Simulation summary

[r²SCAN] YGa2 on Si(110): interface energy E_int = 0.76 J m-2